Computed values

Co2GaGe (Fm-3m) was studied in GGA-PBEsol, where its ΘD (elastic) equals 374.6 K. tetragonal Au3Mn (I4/mmm) was studied in optB86b-vdW (remark: not the ground state; doubtful: it includes the strain energy of another functional's geometry), where its formation energy from the elements equals 0.00 eV per atom. Nb4MoSi3C8 (P3m1) (+1.6% biaxial strain in the (0001) plane) was studied in r²SCAN, where its εzz (z normal to the (0001) plane) equals -1.053 %. Within r²SCAN, orthorhombic Lu2O7ScTa (Cmcm) is found to have a D_calc of 8.372 g cm⁻³, a mean nearest-neighbour (NN) spacing of 2.071 Å, a unit-cell parameter a of 7.301 Å, a lattice parameter b of 10.29 Å, a length of lattice vector c of 7.264 Å and an average distance from the Sc site to its 8 nearest neighbors of 2.401 Å. monoclinic Se8Sn2TiW (C2/m) (-0.5% (001) biaxial strain) was studied in GGA-PBEsol, where its volume equals 24.5 Å3/atom. chalcopyrite As2CdSn (+1.5% (001) biaxial strain) was studied in r²SCAN, where its εzz (z normal to the (001) plane) equals -1.760 %. Within PET-OMat-S (machine-learned potential), tetragonal Pd4Si3Sr2 (I-4m2) is found to have an elastic stiffness coefficient c44 of 29.19 GPa, a νH of 0.348, a polycrystalline P-wave velocity of 4.351 km/s, a polycrystalline shear wave velocity of 2.102 km/s and a ΘD (elastic) of 257.6 K. Within rev-vdW-DF2, monoclinic PtS2SnTe2 (P2/m) (remark: doubtful: it relaxed to a cell whose proportions differ from the given one's by over 8%) is found to have a formation energy from the elements of -0.37 eV per atom. cubic AgAl7 (Fm-3m) was studied in LDA, where its electronic DOS in a window of about ±0.2 eV centered on the Fermi energy equals 0.306 states/eV per atom. tetragonal Mn3Pd12Zr (P4/mmm) was studied in SevenNet-0 (machine-learned potential) (remark: without LO-TO splitting), where its highest optical phonon frequency at Γ equals 165 cm⁻¹. In experiments on unstrained HfS3 (ZrSe3 type, P21/m), the optical gap is 2.8 eV (optical absorption). Within HSE06+D3, monoclinic HfS3 (P21/m) (under uniaxial strain of -0.5% in the [010] direction) is found to have a calculated band gap Eg of 1.88 eV. Within GGA-PBEsol, orthorhombic AlCuZr (Imma) is found to have a formation energy from the elements of -0.42 eV per atom.